DFT results

[DFT-r2SCAN] Cr3RhS6 (R-3, #148): saturation magnetisation μ_0M_s = 0.20 T
[r2SCAN+rVV10] La6AlSb2 (P-62m, #189): saturation magnetisation μ_0M_s = 0.25 T, spin polarisation at the Fermi level = -21 %
[DFT-r2SCAN] Cu3MnSe4 (I-42m, #121): saturation magnetisation μ_0M_s = 0.15 T, spin polarisation at the Fermi level = 26 %
[DFT-r2SCAN] Sr2YbPaO6 (R-3m, #166): saturation magnetisation μ_0M_s = 0.072 T
[DFT-r2SCAN] La2AgSn (P21/m, #11): saturation magnetisation μ_0M_s = 0.092 T, spin polarisation at the Fermi level = 48 %
[DFT-r2SCAN] MgZr6O12 (R-3, #148): saturation magnetisation μ_0M_s = 0.10 T, spin polarisation at the Fermi level = 59 %
[DFT-r2SCAN] Y2Ti2Ge2C (I4/mmm, #139): saturation magnetisation μ_0M_s = 0.17 T, spin polarisation at the Fermi level = 61 %
[DFT-r2SCAN] LiBaHgF6 (P312, #149): saturation magnetisation μ_0M_s = 0.079 T, spin polarisation at the Fermi level = -100 %
[DFT-r2SCAN] Rh3In2Sn (P-3m1, #164): saturation magnetisation μ_0M_s = 0.086 T, spin polarisation at the Fermi level = -13 %
[DFT-r2SCAN] Ni6SnSe2 (I4mm): saturation magnetisation μ_0M_s = 0.015 T, spin polarisation at the Fermi level = 23 %
[DFT-r2SCAN] Ca2YIn2 (P4/mbm): saturation magnetisation μ_0M_s = 0.053 T, spin polarisation at the Fermi level = 23 %
[DFT-r2SCAN] V3Rh2Ir3 (Immm, #71): saturation magnetisation μ_0M_s = 0.16 T, spin polarisation at the Fermi level = 1 %
[DFT-r2SCAN] Ti4FeRh5 (P4/mmm, #123): saturation magnetisation μ_0M_s = 0.28 T, spin polarisation at the Fermi level = -15 %
[r2SCAN+U] Cd2PtPuO6 (C2/m, #12): saturation magnetisation μ_0M_s = 0.16 T, spin polarisation at the Fermi level = 100 %
[r2SCAN+rVV10] Ce4FeBi2 (I4/mmm, #139): saturation magnetisation μ_0M_s = 0.20 T, spin polarisation at the Fermi level = 43 %
[DFT-r2SCAN] RaEuSi4N7 (P63mc, #186): saturation magnetisation μ_0M_s = 0.43 T
[r2SCAN+rVV10] KAgAuBr6 (P1): saturation magnetisation μ_0M_s = 0.040 T
[DFT-r2SCAN] CePdAs (P63/mmc, #194): saturation magnetisation μ_0M_s = 0.18 T, spin polarisation at the Fermi level = 72 %
[DFT-r2SCAN] Ta4CrMn (P4/mmm, #123): saturation magnetisation μ_0M_s = 0.032 T, spin polarisation at the Fermi level = -22 %
[DFT-r2SCAN] VWMnCo9 (R3m): saturation magnetisation μ_0M_s = 1.11 T, spin polarisation at the Fermi level = -53 %
[DFT-r2SCAN] Ba3Sr3Ag2Au (P-62m, #189): saturation magnetisation μ_0M_s = 0.040 T, spin polarisation at the Fermi level = -10 %
[r2SCAN+rVV10] CuMn2Te4 (Fd-3m): saturation magnetisation μ_0M_s = 0.47 T, spin polarisation at the Fermi level = 76 %
[r2SCAN+rVV10] Ag2MnTe3 (C2/c): saturation magnetisation μ_0M_s = 0.27 T, spin polarisation at the Fermi level = 66 %
[r2SCAN+U] Ce3PuO4Cl4 (P4mm, #99): saturation magnetisation μ_0M_s = 0.41 T